DFT results

ordered Sn₀.₄Si₀.₆ (I-4m2), Bi-for-Sn substitution (site 2 of 3), 1 out of 12 by vdW-DF2 → calculated gap between filled and empty levels 0.000 eV
C₂SiTi (P-4m2), neutral vacancy on the C sublattice (next to 2 Si and 2 Ti), 32-atom simulation cell by PBEsol → calculated gap between filled and empty levels 0.000 eV
ordered W₀.₇₅Mo₀.₂₅S₀.₅SeTe₀.₅ (P3m1) by TASK → calculated gap between filled and empty levels 0.082 eV
AsCu₃S₄ (Pmn2₁), Ni-for-As substitution, 1 out of 4 by MS-B86bl → calculated gap between filled and empty levels 0.000 eV
As₃In₆PSb₂ (P-4m2), Cd-for-In substitution (next to 4 As), 1 out of 12 by PBEsol+D3 → calculated gap between filled and empty levels 0.000 eV
TaSe2, sheet by r2SCAN → calculated gap between filled and empty levels 0.000 eV
KGeH3 (Pmn21), neutral H vacancy (site 2 of 2), 40-atom cell by HISS → calculated gap between filled and empty levels 2.046 eV, net spin moment of the cell 1 μB, largest spin moment on one atom 0.072 μB
Cs3Au2I (P4/mmm), Zn substituting for Au, 12.5% Zn by HSE06 → calculated gap between filled and empty levels 0.000 eV